[ωB97X-D3(BJ)] gas-phase protolysis Rh(C2H4)2Cp + N2H4 → Rh(NH2NH)(C2H4)2 + CpH: Rh-N distance (new bond in the first product) = 2.00 Å, Rh-N Mayer bond order (new bond in the first product) = 1.22, Hirshfeld charge on the Rh in the first product = 0.26 e, H-C distance (new bond in the second product) = 1.11 Å, H-C Mayer bond order (new bond in the second product) = 0.92
[r²SCAN] amorphous InGaZnO₄, O atom (bonded to 2 In, 1 Ga and 1 Zn at 1.94 to 2.28 Å), quenched, defect-free, sample ID 2 (remark: such values missed their lab check; a learned potential made the glass; the sign means little, as η is near 1): quadrupole coupling C_Q of ¹⁷O = 2.00 MHz, field-gradient asymmetry η = 0.92
[B2GP-PLYP-D3(BJ)//ωB97X-D3(BJ)] gas-phase dissociative electron attachment e⁻ + TaF4(OiPr) → TaF3(OiPr) + F⁻ (remark: not checked against measurements): thermochemical threshold energy at 0 K = 2.76 eV
[DD-PBE0] interstitial H in amorphous In-Ga-O with an In/Ga atomic ratio of 1/2, mean across sites, E_F at CBM, reservoir ½H₂ (remark: a learned potential made the glass; not checked against measurements): formation energy (charge +1) = -0.08 eV, formation energy (charge -1, counting only the hydride at -1) = 0.54 eV
[CCSD(T)//ωB97X-D3(BJ)] the gas-phase dissociative ionization e⁻ + VI3 → VI2⁺ + I + 2 e⁻ (remark: not checked against measurements; some of this molecule's thresholds have a large triples correction; includes a large, rough spin-orbit shift; spin-contaminated): thermochemical threshold energy at 0 K = 10.62 eV
[PBE0-D3(BJ)/SMD//B3LYP-D4] aqueous cleavage of the In-O bond of In(OH)2(H2O)-OZn(OH)(H2O)2 (a cluster model of an oxide of In, Ga, Zn or Sn, such as IGZO or ITO) by acid hydrolysis with H3O⁺, with 3 extra water molecules treated explicitly, 1 mol L⁻¹ etchant, via hydrolysis (remark: this method missed its lab check; the change with temperature is unreliable; the metal has fewer neighbors than in many solids, so may react far more easily than its film; the metal may hold too few waters; ωB97M-V's barriers on metals are below measured ones; forms with a further bridge, which can be much lower, were left out): log10 of the Eyring rate per bond in s⁻¹ (80 °C, 1 mol/L of etchant) = 6.3, log10 of the Eyring rate per bond in s⁻¹ (160 °C, 1 mol/L of etchant) = 7.3
[HSE06 (partly with r²SCAN force constants) + T-matrix and Boltzmann transport] 4H-SiC, Mg_{C} center, polytype 4H, Mg relaxed away from the quasi-cubic C position, defect charge +2, 2 unpaired electrons, 1×10²⁰ defects per cm³, phonon scattering by carriers excluded (remark: the same calculation in r2SCAN missed its lab check on dopants that give free carriers; the defect's scattering is probably a little low; leaves out scattering by the defect's spin or reorientation; from a small supercell, whose images affect the defect strongly): mean phonon-defect scattering rate from the force-constant change alone (2 THz) = 0.77 ns⁻¹, mean phonon-defect scattering rate from the force-constant change alone (3 THz) = 7.2 ns⁻¹, mean phonon-defect scattering rate from the force-constant change alone (4 THz) = 300 ns⁻¹, mean phonon-defect scattering rate from the force-constant change alone (6 THz) = 91 ns⁻¹, mean phonon-defect scattering rate from the force-constant change alone (8 THz) = 200 ns⁻¹, mean phonon-defect scattering rate from the force-constant change alone (12 THz) = 230 ns⁻¹
[RPBE-D3//r²SCAN+rVV10] iPrOH adsorbed on Si(111), with one H on each top Si atom, coverage 0.87 per nm², intact (remark: not checked against measurements): adsorption energy (negative if bound) = -0.26 eV
[r²SCAN+rVV10] one Ti atom on free-standing monolayer 1H-WS2 with a vacancy of one W and all its six S neighbours, where it lands, in a periodic sheet of 74 atoms: highest filled level relative to the vacuum (on the atom's side) = -5.74 eV, lowest empty level relative to the vacuum (on the atom's side) = -5.41 eV
[optB88-vdW//r²SCAN+rVV10] clean Cu(111), reaction HfI4 → HfI3* + I* at a full inhibitor layer of 3-hexyne (bound by hexyne → C6H9* + ½ H2; 2.7 per nm²), cell footprint 1.48 nm² (remark: not checked against measurements; the inhibitors move aside, over an unknown barrier): transition-state energy (relative to the separated reactants) = -1.02 eV, activation barrier (from the adsorbed state) = 0.28 eV, shift of the transition-state energy by the inhibitor (inhibited less uninhibited surface, each at its best site) = 0.94 eV, reaction energy (from the separated reactants to the adsorbed products) = -1.08 eV
[B2GP-PLYP-D3(BJ)//ωB97X-D3(BJ)] the gas-phase dissociative ionization e⁻ + SiCl2(OSiMe3) → SiCl2 + OSiMe3⁺ (rearranged) + 2 e⁻ (remark: not checked against measurements): thermochemical threshold energy at 0 K = 9.92 eV
[RPBE//rev-vdW-DF2] CH₃N(CH₂)CH₃ adsorbate on W(110) (remark: the same calculation in rev-vdW-DF2 missed its lab check): formation energy (against CH4(g), NH3(g) and H2(g)) = 2.98 eV
[ωB97M-V//ωB97X-D3(BJ)] the gas-phase dissociation CuCl(thf) → CuCl + THF, thf: tetrahydrofuran (remark: not checked against measurements): bond dissociation energy at 0 K = 1.39 eV
[scalar-relativistic Hartree-Fock] free pair of neutral rubidium and lutetium atoms, lowest-energy state found, zero impact parameter, as a function of c.m. collision energy (remark: not checked against measurements): distance of closest approach (at 1 eV) = 2.774 Å, distance of closest approach (at 3 eV) = 2.379 Å, distance of closest approach (at 10 eV) = 1.934 Å, distance of closest approach (at 30 eV) = 1.560 Å, distance of closest approach (at 100 eV) = 1.206 Å, distance of closest approach (at 300 eV) = 0.932 Å
[HSE06 on r²SCAN geometries] amorphous In-Ga oxide (In:Ga = 3:1), O atom (bonded to 4 In; 2.44 Å from the defect) at interstitial H (charge -1; as a hydroxyl; nearest metals In at 2.6 Å, Ga at 2.6 Å, In at 2.8 Å, In at 2.8 Å and In at 3.1 Å) (remark: such values missed their lab check; a learned potential made the glass; it may ionize in a larger cell; metals trap two of the electrons, and in HSE06 such forms are almost never as stable as charge +1; includes a lasting rearrangement of the glass): quadrupole coupling C_Q of ¹⁷O = 2.83 MHz
[ωB97M-V//ωB97X-D3(BJ)] gaseous RuMeF2⁺, cation of: difluoro(methyl)ruthenium (remark: a ground state's spin is unsure): ground-state spin multiplicity = 5
[HSE06-D3(BJ)//r²SCAN+rVV10] amorphous Al2O3 with 7.2 OH per nm², trimethylaluminium adsorbed on a full inhibitor layer of acetic acid (bound by AcOH + OH* → C2H3O2* + H2O; 5.4 per nm²), 1.11 nm² cell (remark: not checked against measurements; one patch of a glass that a learned potential made; the reference layer relaxed to a lower form; the slab has a lower form): molecular adsorption energy (negative if bound) = -1.28 eV
[r²SCAN+rVV10] N₂ adsorbed at the hydroxylated (001) surface of anatase TiO₂, with a terminal OH density of 4.7 nm⁻², molecular adsorbate, areal density 0.78 nm⁻² (remark: the real surface's reconstruction is left out): deformation energy of the surface = 0.00 eV, deformation energy of the adsorbate = 0.00 eV, interaction energy of the deformed adsorbate and surface = -0.18 eV, nonlocal dispersion term of the adsorption energy = -0.08 eV, zero-point energy change on adsorption = 0.02 eV, highest harmonic wavenumber of the adsorbate = 2433 cm-1
[HSE06] an O vacancy near the interface of SiO2 on Si(111), 3.8 Å into the amorphous SiO2 from interface 2, at a site bonded to 2 Si, Fermi level at the VBM of Si, against O2 molecules (remark: one site in one model; not checked against measurements): formation energy (charge +2) = 7.26 eV, formation energy (charge +1) = 7.56 eV, formation energy (charge 0) = 6.01 eV
[PBE0-D3(BJ)//ωB97X-D3(BJ)] electron-attachment-induced cleavage of vapor-phase CH₃Br into neutral CH₃ and the atomic bromine anion (remark: not checked against measurements): thermochemical threshold energy at 0 K = -0.32 eV
[ωB97M(2)//PBE0-D3(BJ)] gas-phase reaction Ag(Me-amd) + H2O → Ag(OH) + HMe-amd, Me-amd: N,N'-dimethylacetamidinato (remark: not checked against measurements; the saddle lies below the separated products; the reactants first form a complex; the barrier from the reactants' complex may be much higher): activation enthalpy at 298 K (one step, from separated reactants) = -63.5 kJ/mol
[LC-ωPBE-D3(BJ)/SMD//B3LYP-D4] the aqueous cleavage of the Si-C bond of SiF3-CH3 (a cluster model of a low-k organosilicate) by acid hydrolysis with H3O⁺, 3 further explicit waters, etchant at 1 mol/L, associative path (remark: this method missed its lab check; probably too high, as the hydronium must stay beside the bond): Gibbs energy of the reactant complex relative to the separated reactants (25 °C) = 40.9 kJ/mol, Gibbs energy of the first transition state relative to the separated reactants (Si-O forms and H transfer, 25 °C) = 104.0 kJ/mol, Gibbs energy of the first intermediate relative to the separated reactants (adduct, 25 °C) = 80.9 kJ/mol, Gibbs energy of the second transition state relative to the separated reactants (Si-O forms and H transfer, 25 °C) = 128.9 kJ/mol, Gibbs energy of the second intermediate relative to the separated reactants (adduct, 25 °C) = 103.2 kJ/mol, Gibbs energy of the third intermediate relative to the separated reactants (adduct, 25 °C) = 66.5 kJ/mol
[PBE0-D3(BJ)//ωB97X-D3(BJ)] e + Si(O)HBr → O + SiHBr+ + 2e (dissociative ionization, gas phase) (remark: not checked against measurements): thermochemical threshold energy at 0 K = 14.74 eV
[PBE0-D3(BJ)] gas-phase reaction Bi(OEt)3 → Bi(OEt)2 + OEt: Bi-O distance to the leaving ligand in the reactant = 2.058 Å, total Wiberg-Mayer bond order to the leaving ligand = 0.72, relaxed force constant of the bond that breaks = 264 N/m, Bader charge on the leaving ligand in the reactant = -0.61 e, electronic dissociation energy to unrelaxed fragments = 299 kJ/mol
[ωB97M-V/C-PCM//B3LYP-D4] oxidation of the Si–Si bond in the silicon cluster model Si(SiH₃)₂(OH)-SiH₃ by HO₂⁻ in aqueous solution, stepwise oxidation mechanism, 3 additional explicit waters, etchant concentration 1 mol/L (remark: this method missed its lab check): Gibbs energy of the reactant complex relative to the separated reactants (25 °C) = -18.8 kJ/mol, Gibbs energy of the first transition state relative to the separated reactants (Si-O forms, 25 °C) = 11.8 kJ/mol, Gibbs energy of the intermediate relative to the separated reactants (adduct, 25 °C) = -9.8 kJ/mol, Gibbs energy of the second transition state relative to the separated reactants (Si-O forms, Si-Si breaks, O-O breaks and H transfer, 25 °C) = 5.0 kJ/mol, Gibbs energy of the product complex relative to the separated reactants (25 °C) = -536.2 kJ/mol
[RPBE//rev-vdW-DF2] the reaction Si2H6* → 2 SiH3* on Mo(110) precovered with 2.9 (CH3)3CN per nm², 1.75 nm² cell (remark: not checked against measurements; it may split as it lands; an adsorbed state may be short-lived): reaction energy (each species adsorbed separately) = -2.47 eV
[r²SCAN] polar orthorhombic Hf₀.₅Zr₀.₅O₂ (space group 29) with cation-site Gd at 6.25% and compensating O vacancies on 1.56% of the O sublattice, 0% biaxially strained (111) film, disorder represented by a single Hf₁₅Zr₁₅Gd₂O₆₃ SQS, concerted polarization flip along the tetragonal pathway (remark: not checked against measurements): switching barrier = 51.6 meV per formula unit, energy of the reversed state relative to the start, with the dopants left in place = 21.6 meV per formula unit, spontaneous polarization (half the charge switched along c) = 47.0 μC/cm²
[r²SCAN with HSE06 band edges] monoclinic ZrO2 in P21/c, Ru on Zr's site (remark: a charge may not be stable; the carriers may be the host's own; a further charge may be stable): highest stable charge = 4 e
[HSE06-D3(BJ)//r²SCAN+rVV10] amorphous Si3N4 with 4.3 NH2 and 4.3 NH per nm², reaction N-H* + RuCp2 → N-Ru(C5H5)* + CpH (RuCp2 = bis(cyclopentadienyl)ruthenium) at a full inhibitor layer of acetic acid (bound by AcOH + NH2* → C2H3O2* + NH3; 4.3 per nm²), 1.16 nm² cell (remark: not checked against measurements; its edge-sharing tetrahedra may be unusually reactive; one patch of a glass that a learned potential made; the slab has a lower form): transition-state energy (relative to the separated reactants) = 2.82 eV, activation barrier (from the adsorbed state) = 3.63 eV, shift of the transition-state energy by the inhibitor (inhibited less uninhibited surface, each at its best site) = 0.96 eV, reaction energy (from the separated reactants to the adsorbed products) = 1.82 eV, reaction energy (from the separated reactants to the separated products) = 3.04 eV
[RPBE + transition-state theory with r²SCAN vibrations] AlHf in Cmcm, orthorhombic, v_{Al} center (remark: the same calculation in r2SCAN missed its lab check on diffusion in compounds; a lower path may exist): log10 of the defect's own diffusion coefficient in cm²/s at 300 °C (along b) = -42.2
[PBEsol] A-type La₂O₃, diffusion of interstitial Ru, path: the lowest for long-range travel within one plane, charge +1 (remark: the supercell may bias an open shell's anisotropy; not checked against measurements): slope of the migration barrier with tensile biaxial strain in the (001) plane = -81 meV/%, slope of the migration barrier with tensile strain under uniaxial stress along [100] (minimum over orientations) = -80 meV/%, slope of the migration barrier with tensile strain under uniaxial stress along [100] (maximum over orientations) = 17 meV/%
[RPBE + defect scattering theory] Ta in Im3̄m, cubic, Pd_{Ta} center: residual resistivity in the dilute limit = 3.07 μΩ cm per at.%